Computed values

Crystal	Space group	Method	Average Bader charge of Co [e]	Average Bader charge of Ni [e]	Average Bader charge of Rh [e]
Co₅Ni₂Rh₂	P-1	r2SCAN	0.20	-0.09	-0.42